Computed values

Compound  Space group  Method  Elastic constant (C46) [GPa]
RbAuBr4  P21/c  r²SCAN+rVV10  -2.4